At the DFT-PBEsol level, Sc_Hf in rhombohedral Hf2Mn3Ga [R-3m] (substituted fraction x = 1/8) shows a density of states within about 0.4 eV of the Fermi level of 1.068 states/eV per atom. According to DFT-r2SCAN, Ge3Si3C2 [Pm] has a density of states within about 0.4 eV of the Fermi level of 0.140 states/eV per atom. According to DFT-HSE06, trigonal K3Ta2PbO9 [P-3m1] has a density of states within about 0.4 eV of the Fermi level of 0.391 states/eV per atom. At the vdW-DF-cx level, Co3Sn4 [R-3m] shows a density of states within about 0.4 eV of the Fermi level of 0.922 states/eV per atom.